Calculated properties

C16 Zr₂Ni; DFT-r2SCAN; mass density 7.29 g/cc; signed distance to the hull of all other phases (positive above) -1 meV atom⁻¹; cohesive energy of the solid 5.65 eV/atom; N(EF) 0.94 per eV per atom [experimental value: density = 7.234 g/cm³ (single crystal, 293 K)]
RbTa₃Mo₆Si₁₈N₃₆ [P6̄m2, hexagonal]; DFT-r2SCAN; mass density 4.42 g/cc; signed distance to the hull of all other phases (positive above) 12 meV atom⁻¹; cohesive energy of the solid 6.06 eV/atom; N(EF) 0.12 per eV per atom
Hf₉ZrInGa₃C₆Sb [P3m1, trigonal]; DFT-r2SCAN; mass density 10.75 g/cc; signed distance to the hull of all other phases (positive above) 50 meV atom⁻¹; cohesive energy of the solid 6.67 eV/atom; N(EF) 0.26 per eV per atom
BiRhO₃ [Cmcm, orthorhombic]; DFT-r2SCAN; mass density 9.81 g/cc; signed distance to the hull of all other phases (positive above) 1 meV atom⁻¹; cohesive energy of the solid 4.35 eV/atom
Hf2Ti9SbO24 [P2]; DFT-HSE06; mass density 5.58 g/cc; signed distance to the hull of all other phases (positive above) 55 meV atom⁻¹
HgMoO₄ [P1̄, triclinic]; r2SCAN+U; mass density 7.29 g/cc; signed distance to the hull of all other phases (positive above) 34 meV atom⁻¹
TlVO₃ [P1̄, triclinic]; DFT-r2SCAN; mass density 5.81 g/cc; signed distance to the hull of all other phases (positive above) 5 meV atom⁻¹; cohesive energy of the solid 5.15 eV/atom [experimental value: TlVO3 (Pbcm): density = 6.09 g/cm³ (290 K)]
claudetite (As2O3) [P21/c]; r2SCAN+D4; mass density 4.23 g/cc; signed distance to the hull of all other phases (positive above) -124 meV atom⁻¹ [experimental value: density = 4020 kg/m³, or 4.02 g/cm³ (monoclinic (claudetite II))]
Ca₄TiSnGe₄F₃₀ [R3̄, rhombohedral]; DFT-r2SCAN; mass density 3.37 g/cc; signed distance to the hull of all other phases (positive above) 8 meV atom⁻¹; cohesive energy of the solid 4.73 eV/atom
Nb₇Ir₂B₁₀ [Cmmm, orthorhombic]; DFT-r2SCAN; mass density 9.35 g/cc; signed distance to the hull of all other phases (positive above) 42 meV atom⁻¹; cohesive energy of the solid 7.13 eV/atom; N(EF) 0.52 per eV per atom
CdAl2SnAs4 [I-42m]; r2SCAN+rVV10; mass density 4.83 g/cc; cohesive energy of the solid 3.45 eV/atom
CoNi4Sb4Te [Cmcm]; DFT-r2SCAN; mass density 8.66 g/cc; signed distance to the hull of all other phases (positive above) 36 meV atom⁻¹; cohesive energy of the solid 3.78 eV/atom; N(EF) 0.48 per eV per atom